Task: estimate the RPBE result for Ni4TiPbO8 [No. 216] (remark: not the ground state).
Answer: magnetic moment 0.57 μB per atom

Q: What does HSEsol give for CuIn2O4 [Fd-3m]?
A: The magnetic moment is 0.14 μB per atom.

Task: estimate the DFT (PBE) result for FeCo2NiB4 [Pm] (at 16 GPa).
Answer: magnetic moment 0.00 μB per atom

Q: What does DFT-LDA give for Hf2VWMn4 [No. 166]?
A: The magnetic moment is 0.00 μB per atom.

Q: What does DFT (PBE) give for triiron aluminide [No. 221] (at 12 GPa)?
A: The magnetic moment is 1.67 μB per atom.
When Fe3Al (Fm-3m) at ambient pressure is measured, the saturation moment per atom is 1.3 μB.

Task: estimate the DFT (PBEsol) result for vanadium diselenide [No. 205] (at 3 GPa).
Answer: magnetic moment 0.95 μB per atom

Q: What does DFT (PBEsol) give for RhCo2Ni [No. 123]?
A: The magnetic moment is 1.17 μB per atom.

Q: What does WC give for FeCdIn8 [No. 21] (+3.6% shear strain between [010] and [100])?
A: The magnetic moment is 0.19 μB per atom.

Q: What does PW91 give for Fe5Co3Pt2 [No. 123] (-1% biaxial strain in the (001) plane)?
A: The magnetic moment is 1.99 μB per atom.

Task: estimate the r2SCAN meta-GGA result for Cr5FeSe3Te3 [P3m1] (-1.5% biaxial strain in the (0001) plane, other dimensions held).
Answer: magnetic moment 1.63 μB per atom

Task: estimate the DFT (PBEsol) result for Ti3Ru2Al3 [No. 25] (+1.6% uniaxial strain along [100]) (remark: doubtful: the run may have ended in a false, metastable or unconverged electronic or spin state).
Answer: magnetic moment 0.01 μB per atom

Task: estimate the DFT (PBE) result for V4Ni4GaSi3 [No. 215].
Answer: magnetic moment 0.22 μB per atom